Calculated properties

With ωB97M-V//ωB97X-D3(BJ), we obtain for gaseous Co(CO)(NO)(SMe2) (name: carbonyl(dimethyl sulfide)(nitrosyl)cobalt) (remark: spin-contaminated) a Co(3d) character of the attached electron's orbital at the anion's equilibrium geometry of 79 %, a C(2p) character of the attached electron's orbital at the anion's equilibrium geometry of 6 %, a contribution from outside the free atoms' occupied shells to the extra electron's orbital in the optimised anion of 5 % and a √⟨r²⟩ of the excess-electron orbital at the anion's equilibrium structure of 1.3 angstrom.